crystal	symmetry	theory	average DOS within approximately ±0.4 eV of the Fermi level [states/eV per atom]
trigonal La₃NiAl₅	P31m	GGA-PBEsol	0.683